Computed values

When the tantalum molybdenum vanadium carbide TaMoV2C2 [#6] is calculated with r2SCAN, the mean bond length at the V site for 3-fold coordination is 2.055 Å.